* Fe$_2$Co$_3$Ga (Cmmm): vdW-DF-cx (remark: doubtful: it includes the strain energy of another functional's geometry) E$_{form}$ -0.1 eV per atom
* TmZnSn (P6$_3$/mmc): MACE-MPA-0 (machine-learned potential) E$_{form}$ -0.5 eV per atom
* Ca2SmIr (Cmcm): PBEsol E$_{form}$ -0.3 eV per atom
* Pd$_2$AlGe (P2$_1$/c): HSE06 E$_{form}$ -0.8 eV per atom
* RuTi$_2$O$_6$ (P312): r2SCAN E$_{form}$ -2.5 eV per atom
* CaPt2AlSn (P4/nmm): r2SCAN E$_{form}$ -0.9 eV per atom
* CuMnZrS$_4$ (Imma): r2SCAN E$_{form}$ -1.2 eV per atom
* ReTi2S2Se4 (P3m1): MACE-MPA-0 (machine-learned potential) (remark: doubtful: it includes the strain energy of another functional's geometry) E$_{form}$ -0.7 eV per atom
* La$_3$B$_2$C$_2$As$_2$ (C2/m): MACE-MPA-0 (machine-learned potential) E$_{form}$ -0.5 eV per atom
* Pd$_2$AuIn (P4$_2$/mmc): SCAN (remark: doubtful: it includes the strain energy of another functional's geometry) E$_{form}$ -0.4 eV per atom
* Zr2SnS6 (P-3m1): r²SCAN+rVV10 E$_{form}$ -1.4 eV per atom
* TiCoSn (P$\bar{6}$2m): PET-OMat-S (machine-learned potential) E$_{form}$ -0.3 eV per atom
* CaFeNiSi$_2$ (F222): r2SCAN E$_{form}$ -0.5 eV per atom
* ScRh$_2$NiB (P4/mmm): r2SCAN E$_{form}$ -0.7 eV per atom
* Pt$_4$Cu$_3$AgSb$_8$ (P$\bar{3}$m1): MACE-MPA-0 (machine-learned potential) E$_{form}$ -0.2 eV per atom
* VMoP2 (P3m1): r2SCAN E$_{form}$ -0.8 eV per atom
* ordered HfTe$_{0.25}$Se$_{0.75}$ (P1): PET-MAD-S 1.6 (machine-learned potential) E$_{form}$ -1.1 eV per atom
* HfNbN (P4/nmm): HSE06 E$_{form}$ -1.2 eV per atom
* AuBiS$_2$ (R$\bar{3}$m): PET-OMat-S (machine-learned potential) E$_{form}$ -0.1 eV per atom
* La$_2$YAu$_3$O$_6$ (C2/m): SevenNet-l3i5 (machine-learned potential) E$_{form}$ -2.2 eV per atom
* ZrTaAg$_8$ (Cmmm): r2SCAN E$_{form}$ 0.1 eV per atom
* LaAuZn$_2$Si (Imm2): mBEEF (remark: doubtful: it includes the strain energy of another functional's geometry) E$_{form}$ -0.6 eV per atom
* ZrHf$_2$PtS$_8$ (P3m1): LDA (remark: doubtful: it includes the strain energy of another functional's geometry) E$_{form}$ -1.4 eV per atom
* Sb$_5$Te$_2$ (I4/mmm): r²SCAN+D3(BJ) E$_{form}$ 0.2 eV per atom